DFT results

Experimentally, ZnTe (cubic, F-43m) has a density of 5.72 g/cm³ (298 K). rock-salt ZnTe (space group Fm-3m) was studied in PBEsol, where its unit-cell parameter a equals 5.659 Å, its density equals 7.072 g/cm3, its mean NN distance equals 2.830 Å and its average distance between Zn and its 6 nearest neighbours equals 2.830 Å. An isolated sheet of SSeW (space group R3m) (3 layers) was studied in PBE+D3(BJ), where its cleavage energy Ecl equals 0.65 J m⁻². Within LDA, Br2ClISr2 (space group P3m1) is found to have an E_form of -2.15 eV per atom. a cubic BaCl2(110) slab (space group Fm-3m) (12.9 Å film) was studied in PBE, where its mean NN distance equals 3.131 Å, its height difference between the highest and lowest nuclei in the film equals 10.53 Å and its minimum nearest-neighbour distance equals 3.053 Å.